Compound & Space group & Case & Method & Remark & Highest Γ-point phonon frequency [cm-1] \\
\hline
LaAlF$_{6}$ & Fm-3m & - & HSE06 hybrid DFT & without LO-TO splitting & 631 \\
SrYAl$_{4}$ & F-43m & (110) in-plane biaxial strain of -0.5% & DFT (PBEsol) & without LO-TO splitting & 360 \\